Simulation summary

Compound, Space group, Theory, Spectral width of the transparent region above the lowest plasmon frequency [eV], Width of the hyperbolic energy window [eV], Chroma in the L*a*b* color space, CIELAB lightness, Color coordinate a*, b*
AgTe3, No. 229, r2SCAN+rVV10, 0.00, 0.00, 30, 94, -9, 29